zinc metagermanate ilmenite, (11-20) facet, 10.0 Å thin film
functional: vdW-DF
remark: doubtful: the cells may differ in a second way, such as a distortion that only some of them made, so their differences needn't come from the stated change
ionisation energy: 7.2 eV

karrooite (MgTi2O5) in Cmcm, (001) surface, 15.2 Å film
functional: vdW-DF2
ionisation energy: 6.2 eV

zincblende aluminum monophosphide, (1 1 0) facet, 17.5 Å thin film
functional: PBEsol
ionisation energy: 5.7 eV

hexagonal RbMo3Te3 in P63/m, (0001) facet, 9.1 Å thin film
functional: PBE
ionisation energy: 4.3 eV

SnSSe, sheet
functional: r2SCAN
remark: doubtful
ionisation energy: 6.4 eV

antifluorite dipotassium monosulfide, (1 1 1) facet, 12.7 Å thin film
functional: r2SCAN
ionisation energy: 3.3 eV

HfZrO4 in P21, (001) surface, 5.2 Å film
functional: PBEsol
ionisation energy: 4.6 eV

monoclinic In2SeS in Pm, sheet, 2-layer
functional: PBE+D3(BJ)
ionisation energy: 5.8 eV

molysite (FeCl3) in R-3, sheet, 1 layer
functional: r2SCAN+rVV10
remark: not the ground state
ionisation energy: 7.9 eV

SnS2 in I-42d, (110) surface, 7.8 Å film
functional: r2SCAN
ionisation energy: 6.8 eV
experiment: SnS2 (P-3m1): ionisation energy 6.44 eV (single crystal, 300 K, slight surface contamination, possible band bending, XPS)

alpha-quartz germanium(IV) oxide in P3221, (0001) facet, 7.6 Å thin film
functional: PBE+D3
ionisation energy: 8.2 eV

trigonal InAl2Sb3 in P3m1, (11-20) facet, 9.0 Å thin film
functional: PBE0@PBE
ionisation energy: 5.4 eV

mercury(II) sulfate, substitutional aluminum on the mercury site in a sheet, substitution level 1/4
functional: PBE
remark: doubtful
ionisation energy: 6.6 eV

orthorhombic Si3Ge2Sn in Imm2, (1 0 0) facet, H-terminated 6.1 Å slab
functional: PBEsol
ionisation energy: 4.6 eV

LuTlPI, sheet
functional: AM05
remark: doubtful
ionisation energy: 5.2 eV

monoclinic WMoSe4 in Cm, sheet, 1L nanosheet
functional: LDA
ionisation energy: 5.5 eV

CdI2-type hafnium(IV) sulfide, sheet, 4-layer
functional: optB88-vdW
ionisation energy: 6.7 eV

orthorhombic AlBN2 in Pmc21, (0 1 0) facet, 10.0 Å thin film
functional: LDA
ionisation energy: 5.4 eV

NaCuSe in P4/nmm, (100) surface, 4.0 Å film
functional: r2SCAN
ionisation energy: 2.7 eV

SrCaPBr, (110) film, thickness t ≈ 9 Å (ordered-cell indices)
functional: HSE06
ionisation energy: 3.7 eV

BP in P-6m2, sheet, 1 layer
functional: optB86b-vdW
ionisation energy: 5.2 eV

CuPt-ordered GaAlAs2, (11-20) facet, 10.1 Å thin film
functional: PBE
ionisation energy: 5.1 eV

trigonal Hg2SeTe in P3m1, (11-20) facet, 9.1 Å thin film
functional: r2SCAN
ionisation energy: 5.5 eV

monoclinic W5S6Se4 in Cm, sheet, 1L nanosheet
functional: LDA
ionisation energy: 5.8 eV